Ca3Pd (Pnma) by r2SCAN meta-GGA -> energy of formation -0.42 eV/atom
orthorhombic Ca3 Ir2 Zn9 (Immm) by r2SCAN meta-GGA -> energy of formation -0.34 eV/atom
tetragonal Ca1 Ge4 Rh4 Y1 (P4/mmm) by r2SCAN meta-GGA -> energy of formation -0.91 eV/atom
orthorhombic Ge1 Mn5 Ru6 (Cmmm) by r2SCAN meta-GGA -> energy of formation -0.19 eV/atom